Computed values

r2SCAN+rVV10 predicts that a freestanding sheet of Pb5S2I6 (C2/m, #12) (1 layer) has a cleavage energy of 0.30 J/m².
MACE-MPA-0+D3(BJ) (machine-learned potential) predicts that a freestanding sheet of MgPb2I6 (C2/m, #12) (2 layers) has a cleavage energy of 0.19 J/m².
r2SCAN+D3(BJ) gives a freestanding sheet of ordered WSe1.5Te0.5 (P2/m, #10) (2 layers) a cleavage energy of 0.48 J/m².
rVV10 gives a freestanding sheet of InBi2Se4 (R-3m, #166) (1 layer) a cleavage energy of 0.44 J/m².
rVV10 predicts that a freestanding sheet of PtNb2Te6 (C2/m, #12) (2 layers) has a cleavage energy of 0.48 J/m².
HSE06+D3 predicts that a sheet of CdI2 (R-3m) (4 layers) has a cleavage energy of 0.14 J/m².
PET-OMAD-S+D3(BJ) (machine-learned potential) predicts that a freestanding sheet of diindium pentatelluride (In2Te5) (C2/m, #12) (2 layers) has a cleavage energy of 0.65 J/m².
r2SCAN+D3(BJ) predicts that a freestanding sheet of Zr2TaSe5Te (Cm, #8) (2 layers) has a cleavage energy of 0.40 J/m².
rVV10 predicts that a freestanding sheet of CoC4N2H4Cl2 (Cmmm, #65) (3 layers) (remark: doubtful) has a cleavage energy of 0.35 J/m².
r2SCAN+D3(BJ) gives a freestanding sheet of 1T-hafnium ditelluride (P-3m1, #164) (1 layer) a cleavage energy of 0.35 J/m².
rVV10 predicts that a freestanding sheet of V3Te2 (I4/mmm, #139) (1 layer) has a cleavage energy of 0.54 J/m².
r2SCAN+rVV10 predicts that a freestanding sheet of chromium sulfide chloride (CrSCl) (Pmmn, #59) (2 layers) has a cleavage energy of 0.27 J/m².
r2SCAN+D3(BJ) gives a freestanding sheet of PdBr3 (C2/m, #12) (3 layers) (remark: doubtful: the cells may differ in a second way, such as a distortion that only some of them made, so their differences needn't come from the stated change) a cleavage energy of 0.27 J/m².
r2SCAN+D3(BJ)-ATM predicts that a sheet of AsNbO4 (P-1) (2 layers) has a cleavage energy of 0.21 J/m².
r2SCAN+D3(BJ) predicts that a freestanding sheet of TaTe3 (P2_1/m, #11) (2 layers) has a cleavage energy of 0.47 J/m².
r2SCAN+D3(BJ) gives a sheet of TaMoS3Se (Cm) (1 layer) a cleavage energy of 0.48 J/m².
rev-vdW-DF2 predicts that a freestanding sheet of tolbachite (copper(II) chloride) (1 layer) has a cleavage energy of 0.21 J/m².
rVV10 gives a freestanding sheet of monoclinic 1T'-tungsten ditelluride (1 layer) a cleavage energy of 0.44 J/m².
rVV10 gives a sheet of Bi3Sb3S4Te5 (P1) (1 layer) a cleavage energy of 0.41 J/m².
LDA gives a freestanding sheet of scandium oxychloride (ScOCl) (Pmmn, #59) (2 layers) a cleavage energy of 0.16 J/m².
r2SCAN+D3(BJ) gives a freestanding sheet of Mg2SeI2 (P-3m1, #164) (1 layer) a cleavage energy of 0.22 J/m².
r2SCAN+rVV10 predicts that a sheet of PtTeCl2 (P-1) (4 layers) has a cleavage energy of 0.34 J/m².
rVV10 predicts that a sheet of HfTaS3Se (Pm) (3 layers) has a cleavage energy of 0.46 J/m².
CHGNet 0.3.0+D3(BJ) (machine-learned potential) gives a freestanding sheet of LiZnCl3 (Cmc2_1, #36) (1 layer) a cleavage energy of 0.16 J/m².
LDA gives a freestanding sheet of Zr2PS2 (R-3m, #166) (2 layers) a cleavage energy of 0.30 J/m².
r2SCAN+D3(BJ) predicts that a sheet of TaMoS2Se2 (Pmc21) (1 layer) has a cleavage energy of 0.45 J/m².
MACE-MPA-0+D3(BJ) (machine-learned potential) gives a freestanding sheet of Hg4TeSO8 (P2, #3) (2 layers) a cleavage energy of 0.70 J/m².
rVV10 gives a sheet of Nb2AgF12 (P-1) (2 layers) a cleavage energy of 0.25 J/m².
rVV10 predicts that a freestanding sheet of V2Sn3S10 (C2/m, #12) (1 layer) has a cleavage energy of 0.39 J/m².
rVV10 gives a sheet of TaW4S8Se2 (Cm) (2 layers) a cleavage energy of 0.49 J/m².
r2SCAN+D3(BJ) predicts that a freestanding sheet of niobium disulfide (NbS2) (R3m, #160) (2 layers) has a cleavage energy of 0.64 J/m².
HSE06+D3 gives a sheet of Po2Bi2S (R-3m) (1 layer) a cleavage energy of 0.29 J/m².